A Ga atom (bonded to 4 O; 3.65 Å from the defect) at an O vacancy holding one H (charge -1; as H on metal; the missing O was bonded to 2 Ga and 1 Zn; nearest metals Zn at 1.5 Å, Ga at 1.7 Å, Ga at 2.1 Å, In at 3.3 Å and In at 3.8 Å) in InGaZnO4 (amorphous, low density, 5.24 g/cm³) was studied in LAK on r2SCAN geometries (remark: such values missed their lab check; a learned potential made the glass; metals trap two of the electrons, and in HSE06 such forms are almost never as stable as charge +1), where its quadrupole coupling C_Q of ⁷¹Ga equals 17.6 MHz. Within LC-ωPBE-D3(BJ)/SMD//B3LYP-D4, aqueous-phase scission of the germanium–oxygen bond in GeH2(SiH3)-OH (a molecular model for SiGe) by HF (3 further explicit waters, etchant at 1 mol/L, associative path) (remark: this method missed its lab check) is found to have a Gibbs energy of the reactant complex relative to the separated reactants (25 °C) of 16.7 kJ/mol, a Gibbs energy of the first transition state relative to the separated reactants (Ge-F forms and 4 H transfers, 25 °C) of 62.1 kJ/mol, a Gibbs energy of the intermediate relative to the separated reactants (adduct, 25 °C) of 12.3 kJ/mol and a Gibbs energy of the product complex relative to the separated reactants (25 °C) of 11.6 kJ/mol. the gas-phase reaction ZrF4(PH3) → ZrF4 + PH3 was studied in ωB97M-V//PBE0-D3(BJ) (remark: not checked against measurements), where its bond dissociation enthalpy at 298 K equals 35.7 kJ/mol, its Gibbs energy of reaction at 298 K and 1 bar equals -1 kJ/mol, its Gibbs energy of reaction at 500 K and 1 bar equals -27 kJ/mol and its Gibbs energy of reaction at 700 K and 1 bar equals -53 kJ/mol. an unsupported (010) nanosheet comprising 6 cationic layers of orthorhombic Pca21-HfO2 (polar axis c, with 1 H2O taken up on each face per 26 Å² cell) was studied in one-shot HSE06 on r2SCAN+rVV10 orbitals and geometries (remark: the same calculation in r2SCAN+rVV10 missed its lab check), where its surface energy (mean of both faces, relative to the crystal and free H2O at 0 K) equals 0.82 J/m2 and its energy change from the bare film (per H2O taken up, negative if favorable) equals -1.829 eV. A carbon–silicon divacancy in 3C-SiC (3C polytype, charge 0, spin 1, about C3v symmetry, nucleus: C with 3 Si at 1.83 Å, with the most spin, mean of 3 alike) was studied in DD-PBE0 on HSE06 geometries, where its isotropic ¹³C hyperfine coupling a equals 65.5 MHz, its axial ¹³C hyperfine coupling b (A∥ = a + 2b) equals 22.4 MHz and its net spin on the atom (in its Voronoi cell) equals 0.517 electrons. Within r2SCAN on r2SCAN+rVV10 geometries, a t-ZrO2 (100) slab in vacuum (P42/nmc, 6 cation layers) (indexed on a 3.6 × 3.6 × 5.2 Å cell, bare) (remark: not checked against measurements) is found to have an energy of the crystal that it was cut from relative to the bulk monoclinic (P21/c) phase of 79.8 meV per cation. A substitutional N impurity at the O site next to H at an interstitial site in MgO (magnesium oxide) [Fm-3m] (in its lowest form at each charge) was studied in r2SCAN meta-GGA (remark: the pair may not be bound; not checked against measurements), where its transition level above valence band (0/-2) equals 5.50 eV, its pressure coefficient of the transition level's height above the valence band (0/-2) equals 37 meV/GPa and its pressure coefficient of the transition level's depth below the conduction band (0/-2) equals 24 meV/GPa. A substitutional O impurity at the Te site in ZnTe (zinc telluride) [F-43m] (in the growth that favours it most, with chemical potentials relative to the elements of -2.27 eV for O and 0 eV for Te) was studied in r2SCAN+rVV10 with HSE06 band edges (remark: an unsure finite-size correction; not checked against measurements), where its formation energy with Fermi level at valence band top (charge -3) equals 8.22 eV and its formation energy with Fermi level at valence band top (charge -4) equals 10.89 eV. Within PBE0-D3(BJ) on r2SCAN+rVV10 geometries, one H2 molecule in a-Si:H (10% H, H12Si108 cell) (at one cell's lowest site, centred 2.7 Å from the nearest atom of the undisturbed glass, closest contact H to H 2.37 Å) (remark: not checked against measurements; a learned potential made the glass) is found to have a solution energy (from the free gas, negative if bound) of -0.16 eV. Within r2SCAN meta-GGA, Cu substituting for Co at the Σ11 (113)[1-10] symmetric tilt grain boundary in fluorite CoSi2 (1.07 solute atoms per nm²) (remark: not checked against measurements; the solute's site lies off the boundary plane) is found to have a segregation energy from the same sort of site in bulk CoSi2 (negative if bound) (most stable site) of -0.01 eV. Within PBE0-D3(BJ), gaseous AlBr3(OH2) is found to have a shortest Al-Br distance (centre to ligand) of 2.248 Å, a longest Al-Br distance (centre to ligand) of 2.273 Å, a Al-O distance (centre to ligand) of 1.951 Å, an intrinsic atomic orbital charge on the central Al of 0.83 e and a Bader charge on the central Al of 2.38 e. Within r2SCAN meta-GGA, B3-type Al0.75Sc0.25N with B at 12.5% cation-site occupancy (stress-free, one quasi-random Al30Sc12B6N48 cell) (remark: not checked against measurements) is found to have a lattice constant a of 4.433 Å. Within rev-vdW-DF2, CH3C(ads) on θ-phase CuAl2(001), Al termination (1.46 nm² cell) (remark: the surface itself rearranges) is found to have a work function (5.5 per nm²) of 4.10 eV, a mean Bader charge per adsorbate (5.5 per nm²) of -2.04 e, a work function (6.8 per nm²) of 4.06 eV, a mean Bader charge per adsorbate (6.8 per nm²) of -2.02 e, a work function (8.2 per nm²) of 4.00 eV and a mean Bader charge per adsorbate (8.2 per nm²) of -2.02 e. A substitutional S impurity at the O site in cubic In2O3 (charge +1, spin 1/2, about C1 symmetry, nucleus: In with 6 O at 2.11 to 2.33 Å, 4.58 Å from the atom with the most spin) was studied in HSE06 hybrid DFT (remark: this charge is never the stable one; the isotropic part lacks core polarization), where its isotropic ¹¹⁵In hyperfine coupling a equals -102 MHz and its axial ¹¹⁵In hyperfine coupling b (A∥ = a + 2b) equals 5.72 MHz. the gas-phase silylation PtCl2(CO)2 + SiH2Cl2 → Pt(SiHCl2)Cl(CO)2 + HCl was studied in CCSD(T)//ωB97X-D3(BJ) (remark: not checked against measurements; a lower saddle may exist; its basis overbinds saddles with such heavy atoms, so the barrier is probably too low), where its transition-state enthalpy at 298 K (relative to the separated reactants, singlet path, step 2 of 2) equals 92.6 kJ/mol. An Y substitutional in c-Si (charge 0, spin 1/2, about C1 symmetry, nucleus: Si with 3 Si at 2.30 to 2.34 Å and 1 Y at 2.70 Å, 5.12 Å from the atom with the most spin) was studied in DD-PBE0 on HSE06 geometries (remark: sensitive to the k-mesh), where its net spin on the atom (in its Voronoi cell) equals 0.096 electrons. Within r2SCAN meta-GGA, heavily Al-doped 4H-SiC (P6_3mc) with 6.25% substitution on the Si sublattice (3.0×10²¹ cm⁻³) (periodic array of neutral dopants, site beside 4 C (hexagonal), at the undoped r2SCAN lattice, site symmetry 3m, no spin-orbit coupling) (remark: not checked against measurements; another form is close in energy, and other methods may prefer it; the mass is rough, as the band is strongly mixed) is found to have a band velocity relative to the undoped band's (corrected for the array's band folding, at the Fermi surface) of 0.81. Within rev-vdW-DF2, the band of the symmetric C-H stretch of CH3 bonded to O (2 modes per cell) at the reacting site after the step O-H* + Si(nPr)(OMe)3 → O-Si(nPr)(OMe)2* + MeOH on OH-terminated amorphous SiO2 (4.1 OH nm⁻²) (1.5 nm² cell) (remark: one small patch, and a learned potential made the glass; the product may have lower forms) is found to have a mean length of the stretching bonds of 1.102 Å. Within RPBE, the NH2 adsorption complex on clean Pd(111) (coverage 0.95 per nm², intact) is found to have a shortest bond from adsorbate N to surface Pd of 2.08 Å. the fourth transition state in the aqueous cleavage of the Si-N bond of Si(NH2)2F-NHSiH3 (a cluster model of silicon nitride) by acetic acid (3 further explicit waters, etchant at 1 mol/L, associative path; at this point: Si-O forms) was studied in B3LYP-D4/C-PCM, where its Si-N distance (bond to the leaving group) equals 1.752 Å, its magnitude of the imaginary frequency equals 62 cm-1, its Si-O distance (forming bond) equals 2.327 Å and its angle between the forming bond and the bond to the leaving group equals 175 degrees. Within ωB97M-V/C-PCM//B3LYP-D4, silicon–hydrogen bond scission in SiH3-H on reaction with OH⁻ under aqueous conditions (3 further explicit waters, etchant at 1 mol/L, an alternative to the lowest path found, associative path) (remark: this method missed its lab check) is found to have a Gibbs energy barrier at 25 °C (largest rise from the reactants or any minimum reached first) of 73.5 kJ/mol. the gas-phase electron-impact dissociative ionization e + InF2(NH2) → InF2⁺ + NH2 + 2e was studied in PBE0-D3(BJ)//ωB97X-D3(BJ) (remark: not checked against measurements), where its thermochemical threshold energy at 0 K equals 11.79 eV. the second transition state in the aqueous cleavage of the B-N bond of B(OH)2-NHBH2 (a cluster model of boron nitride) by F⁻ (3 further explicit waters, etchant at 1 mol/L, associative path; at this point: B-N breaks and H transfer) was studied in ωB97M-V/SMD//B3LYP-D4, where its B-N Wiberg bond order (bond to the leaving group) equals 0.34, its intrinsic atomic orbital charge on the central B equals 0.97 e and its intrinsic atomic orbital charge on the leaving N equals -0.79 e. Within PBEsol ΔSCF on r2SCAN geometries, C on Si's site next to P on Si's site in β-Si3N4 [P63/m] (charge -1, atom: C with 3 N at 1.51 to 1.53 Å and 1 Si at 1.95 Å, part of the defect) (remark: such values missed their lab check) is found to have a core-level C 1s binding-energy shift (relative to C on Si's site at charge 0) of -3.88 eV.